Calculated properties

HSE06 ΔSCF on r²SCAN+rVV10 geometries gives a surface Mg atom (bonded to 5 O, and to N of the adsorbate; 0.1 Å above the adsorbate-free surface's top heavy atom; one of 2 alike) beside intact adsorbed SiH2(NHtBu)2 on clean (100) surface of MgO (areal coverage of 0.71 per square nanometer) (remark: its lab check passed, but had no case like this) a binding energy offset of the magnesium 2p3/2 photoemission peak from the substrate's own peak of 0.63 eV.
RPBE//rev-vdW-DF2 gives Al(CH3)2 adsorbed on (110)-oriented, Al/Co-terminated CoAl after predeposition of 14.3 Al atoms per nm² (surface cell area 0.91 nm²) (remark: the same calculation in rev-vdW-DF2 missed its lab check on clean surfaces; an adsorbed state may be short-lived) a ΔEf (vs. Al(s), CH4(g), H2(g)) of 1.20 eV and a change in E_ads with respect to the pristine surface (positive = less strongly bound) of 0.64 eV.
transition-state theory on HSE06-D3(BJ)//r²SCAN+rVV10 predicts that the reaction O-InMe2* + H2O → O-InMe(OH)* + CH4 (co-reactant's ligand exchange; following O-H* + InMe3 → O-InMe2* + CH4; the grafted In is bonded to one O and one OH of the surface) on hydroxylated α-Al2O3(0001), with 15.3 bridging OH per nm² (1.37 nm² cell) (remark: r2SCAN+rVV10 missed its lab check on barriers) has a log10 of the barrier-crossing rate in s⁻¹ per vacant site from the gas phase at 100 °C and 1 Torr of -1.9, a log10 of the barrier-crossing rate in s⁻¹ per vacant site from the gas phase at 200 °C and 1 Torr of -1.0, a log10 of the barrier-crossing rate in s⁻¹ per vacant site from the gas phase at 300 °C and 1 Torr of -0.3, a log10 of the barrier-crossing rate in s⁻¹ per vacant site from the gas phase at 400 °C and 1 Torr of 0.2, a log10 of the rate constant (s⁻¹) for reaction from the adsorbed state at 100 °C of 0.2 and a log10 of the rate constant (s⁻¹) for reaction from the adsorbed state at 200 °C of 2.9.
r2SCAN predicts that an O atom (bonded to 4 Zn; 3.00 Å from the defect) at an O vacancy with one H 3.4 Å away (charge -1; as H on metal; the missing O was bonded to 1 Ga and 2 Zn; the metals nearest to the vacant site are Zn at 1.6 Å, Zn at 1.7 Å, Zn at 2.1 Å, Zn at 2.2 Å and Zn at 3.3 Å) in a-InGaZnO (In:Ga:Zn = 1:1:4) (remark: not checked against measurements; a learned potential made the glass; it may ionize in a larger cell; metals trap two of the electrons, and in HSE06 such forms are almost never as stable as charge +1; includes a lasting rearrangement of the glass; without the cell's charged background, about 0.2 eV higher per unit of positive charge; with the core hole its sign may differ) has a ΔEB(O 1s, initial state) with respect to the pristine-film O average of -0.07 eV and an initial-state contribution to the O 1s binding energy shift, referenced to the same atom with no defect present of -0.07 eV.
RPBE//rev-vdW-DF2 predicts that SiHI3* dissociation to SiHI2* + I* over Si-terminated HfSi(210) (lattice constants b < c < a) (remark: an adsorbate has partly split; it probably has a faster way to split; further bonds break past the saddle; the top lies below the separated reactants or products) has an activation energy from the adsorbed reactant of -0.04 eV.
binary-encounter-Bethe (BEB) theory on Hartree-Fock orbitals with an ωB97M-V threshold predicts that gaseous SnMe3(O2CH) (name: (formato)trimethyltin) (remark: this method missed its lab check) has a peak electron-impact total ionization cross section (TICS) of 16.6 Å².
optB88-vdW//rev-vdW-DF2 gives the reaction Pt(PF3)* → Pt* + PF3* on Si-terminated PtSi(011) (axes b < a < c) precovered with 10.1 Si per nm² (1.58 nm² cell) (remark: the same calculation in rev-vdW-DF2 missed its lab check on clean surfaces' barriers; the saddle has no imaginary mode on a rigid slab; it binds differently on the clean surface) a difference in gas-referenced transition-state energy between the covered and clean surfaces (covered − clean) of -1.04 eV.
LAK ΔSCF on r²SCAN geometries gives a Ga atom (neighbours O at 1.82, 1.84, 1.86 and 1.87 Å; nearest metal Zn at 2.87 Å) in amorphous Ga-Zn oxide (Ga:Zn = 1:5) (defect-free, quenched sample 7) (remark: not checked against measurements; a learned potential made the glass) an EB(Ga 2p) − ⟨EB(Ga 2p, defect-free film)⟩ of 0.16 eV.
r²SCAN on r²SCAN+rVV10 geometries gives a surface Cu atom (bonded to 9 Cu, and to Al of the adsorbate; level with the adsorbate-free surface's top heavy atom; one of 2 alike) beside the adsorbed product of the step AlCl3 → AlCl2* + Cl* on bare (111)-oriented copper surface (areal coverage of 1.14 per square nanometer) (remark: the product may have lower forms) a Bader atomic charge q(Cu) in the electronic ground state of -0.37 e and a Bader charge of Cu with the core hole (hole charge included) of 0.15 e.
LAK on r²SCAN geometries predicts that an O atom (bonded to 1 In and 2 Ga at 1.91 to 2.10 Å) in amorphous ternary oxide containing indium and gallium in a mole ratio of 2 to 1 (quenched structure 4, no defects) (remark: such values missed their lab check; a learned potential made the glass) has a ¹⁷O C_Q of 4.10 MHz.
optB86b-vdW on r²SCAN geometries gives Al-site Pt (Pt_Al) in cubic Al1 Mo3 (Pm-3n) (rich limits from the elemental reference phases or the onset of spontaneous vacancy formation, neglecting secondary compound phases) (remark: not checked against measurements) a dissolution energy of Pt from bulk Pt (Mo-rich) of -0.31 eV and a dissolution energy of Pt from bulk Pt (Al-rich) of 0.60 eV.
TASK on r²SCAN+rVV10 geometries gives a shorted capacitor of wurtzite Al0.86B0.14N (0001) between Ti-ended TiN(111) electrodes (8 cation planes thick, ordered alloy with zigzag chains of the rarer cation, rock-salt TiN strained to fit the film, single domain) (remark: not checked against measurements; an interface reacted) an out-of-plane E-field in the film (negative if depolarizing) of 3.5 MV/cm.
PW6B95-D3(BJ)//ωB97X-D3(BJ) gives the gas-phase formation of GaH3 and AlH2F from GaH2F and AlH3 via ligand exchange (remark: not checked against measurements) a reaction enthalpy ΔHr (298 K) of -84.9 kJ/mol.
HSE06 predicts that a C–vacancy defect pair (C_O–V_O) in alpha-quartz silicon dioxide (P3_221) (net magnetization 2 μB (q = 0), 1 μB (q = -1)) (remark: the spin is unsure) has a (0/−1) acceptor level above the valence band of 4.36 eV and a (0/−1) acceptor level below the conduction band of 3.46 eV.
HSE06 (relaxed in HSE06) gives H interstitial in 4:1:1 (In:Ga:Sn) amorphous In-Ga-Sn oxide (155-atom supercell, sample 2, EF at the CBM, referenced to ½H2) (remark: a learned potential made the glass; not checked against measurements; includes a lasting rearrangement of the glass) a defect formation energy at the lowest-energy site (q = -1, OH beside two trapped electrons) of -0.47 eV.
HSE06//r²SCAN+rVV10 predicts that the reaction H2O(g) → O(surface) + H2(g) on diamond(100)-(2×1), with one H on each dimer atom, after adsorbing 7.9 O per nm² (1.01 nm² cell) (remark: r2SCAN+rVV10 missed its lab check on metals) has an average ΔE of reaction over the coverage range from zero to the present coverage of 0.84 eV.